Calculated properties

additional magnesium atom in an amorphous SiOCN matrix containing 11% hydrogen, charge +1, mean over cells' lowest sites / DFT (r2SCAN) (remark: this method missed its lab check; the glass is a bond-switching model; charge or spin leaves the guest in some cells) / NN distance around Mg 2.09 Å
[Fe(C2H8N2)(OH)(H2O)3]⁺(aq), distorted octahedral, quintet, ligand bound by 2 amine N; ligand, in any protonation state: ethylenediamine / B3LYP-D4/C-PCM with no outer waters / largest harmonic vibrational wave number ν̃ 3836 1/cm
TaN (P-6m2), free-standing 1.3 nm thick (0001) film, 9 atomic layers, both faces Ta-terminated, with 6.7 N atoms/nm² adsorbed in an ordered layer on the top face, 300 K, current along [11-20] / DFT (r2SCAN) (remark: not checked against measurements; a slightly lower magnetic state may exist; for the clean film: magnetic here, unlike the bulk, perhaps spuriously; for the clean film: functionals differ widely on its moments; for the clean film: not relaxed again in its lowest spin state; for the clean film: another spin state competes) / ballistic conductance relative to the clean film along the same crystal direction 1.15
HCHO* dissociation to CH2* and O* on the Ru(0001) surface at a Cp precoverage of 1.9 nm⁻², 1.59 nm² cell / harmonic transition-state theory on optB88-vdW//rev-vdW-DF2 (remark: the same calculation in rev-vdW-DF2 missed its lab check on clean surfaces' barriers) / lg(k_fwd/s⁻¹) at 200 °C 4.3 / lg(k_fwd/s⁻¹) at 300 °C 5.9 / lg(k_fwd/s⁻¹) at 400 °C 7.0 / log10 kb (s⁻¹ per site, unit coverages) at 300 °C -2.7
an extra Bi atom in amorphous Ta2N, relaxed from the largest voids, mean over sites / RPBE on r2SCAN geometries (remark: the same calculation in r2SCAN missed its lab check; a learned potential made the glass; an estimate, as the glass settled further at some sites; single hops understate the barrier to diffusion) / solution energy at the saddle point of the lowest-barrier hop, relative to bulk Bi 3.93 eV
amorphous oxide of In and Ga in the atomic ratio 1:5, O atom (bonded to 3 Ga at 1.85 to 1.99 Å), defect-free, quenched sample 5 / DFT (r2SCAN) (remark: such values missed their lab check; a learned potential made the glass) / oxygen-17 quadrupolar coupling C_Q 5.57 MHz / electric field gradient asymmetry parameter 0.32
α-quartz SiO2 (P3_221), H_i-P_Si pair, net spin 0 μB at charge 0 and 1 μB at charge -1 / HISS (remark: one charge is never the lowest (negative U); one vibration describes it poorly; from an extrapolated curve; such barriers missed their lab check, and real ones can be far lower) / Marcus barrier for electron capture in charge state 0 0.48 eV / non-radiative hole-capture barrier by Marcus theory, starting from charge state -1 1.93 eV
amorphous-phase HfAl2O5, one Ar atom, at one cell's lowest site, centred 0.64 Å from the nearest atom of the undisturbed glass, closest contact Ar to Al 2.63 Å, at rest / r2SCAN+rVV10 (remark: a learned potential made the glass; bonds of the glass change) / highest harmonic vibrational wavenumber of the guest in the rigid glass 260 1/cm / 2nd highest harmonic normal-mode frequency of the gas species with the glass network fixed 160 1/cm / 3rd highest harmonic frequency from the guest-only partial Hessian 120 1/cm